LaPO4 in P21/c by r²SCAN → average linear thermal expansion coefficient at 1000 K 9.3 ppm/K, average linear thermal expansion coefficient at 1300 K 9.4 ppm/K
tetragonal Cu2AlBSe4 in I-4, at 300 K by r²SCAN → wavenumber below which modes carry 50% of the heat in a polycrystal with 100 nm grains 50 cm^-1, wavenumber below which modes carry 90% of the heat in a polycrystal with 100 nm grains 125 cm^-1
tetragonal KNaO in P4/nmm, electrons by HSE06 + SOC → absolute Seebeck coefficient S(T = 300 K) at doping level N = 1e+18 cm⁻³ -370 μV K⁻¹, absolute Seebeck coefficient S(T = 300 K) at doping level N = 1e+19 cm⁻³ -182 μV K⁻¹, absolute Seebeck coefficient S(T = 300 K) at doping level N = 1e+20 cm⁻³ -53 μV K⁻¹
orthorhombic Ta3B4 in Immm, at 300 K by r²SCAN (remark: metallic, and in good metals electrons carry most of the heat; the lattice part leaves out scattering by electrons, so may be too high) → electronic thermal conductivity κe at 300 K estimated using the Wiedemann-Franz law 76 W m-1 K-1, κph ∥ a 70 W m-1 K-1, κL along b 57 W m-1 K-1, lattice thermal conductivity κl in the c direction 45 W m-1 K-1
tetragonal PdB2O4 in I-42d, holes by r²SCAN + SOC (remark: The undoped crystal's own electrons and holes change the coefficient by 10 μV/K or more up to 10¹⁹ per cm³ at 900 K, and the second set's often at heavier doping and lower temperature too. Those values hang on the gap, and on giving electrons and holes the same relaxation time. r2SCAN usually makes a gap too narrow. HSE06 gives these bands a gap of 2.92 eV) → absolute Seebeck coefficient S(T = 600 K) at doping level N = 1e+18 cm⁻³ 748 μV K⁻¹, absolute Seebeck coefficient S(T = 600 K) at doping level N = 1e+19 cm⁻³ 549 μV K⁻¹, absolute Seebeck coefficient S(T = 600 K) at doping level N = 1e+20 cm⁻³ 351 μV K⁻¹, absolute Seebeck coefficient S(T = 600 K) at doping level N = 1e+21 cm⁻³ 152 μV K⁻¹
orthorhombic NaAg3O2 in Ibam by r²SCAN → E above hull 0.0 meV/atom, cohesive energy of the solid 3.13 eV per atom, density 6.61 g/cm^3
monoclinic Sr5N2Se2 in C2/m by r²SCAN and r²SCAN+rVV10 → high-frequency relative permittivity 5.44, phonon contribution to the static permittivity 10.7, index of refraction 2.33, birefringence magnitude 0.052, normal-incidence reflectivity from ε∞ 0.160, electronic polarizability αe 33.4 Å³ per formula unit
rhombohedral CaSc2HfO6 in R3 by r²SCAN → elastic tensor component C11 302 GPa, elastic tensor component C12 145 GPa, elastic tensor component C13 99.0 GPa, elastic tensor component C33 228 GPa, elastic tensor component C44 75.9 GPa, elastic tensor component C14 10.5 GPa